DFT results

According to rev-vdW-DF2, NH3 adsorbed on bare W(110) (coverage 0.88 per nm², intact) has a shortest N(adsorbate)-W(surface) bond length of 2.28 angstrom.